First-principles data

| Compound | Space group | System | Theory | Result |
|---|---|---|---|---|
| hexagonal La2O3 | P-3m1 | vacancy of La next to interstitial H, charge -2, C1 but nearly Cs symmetry | PBEsol at r2SCAN's lattice | length of the defect's H-O bond 0.978 angstrom |
| rock-salt MgO | - | hydrogen–sodium complex (Hᵢ–Na_Mg), Cs-symmetric defect, net charge 0 | r2SCAN meta-GGA | length of the defect's H-O bond 0.965 angstrom; H...O separation between the hydrogen of the defect and the closest acceptor it points towards 2.267 angstrom; length of the defect's Na-H bond 1.792 angstrom; net μ_spin 0 μB |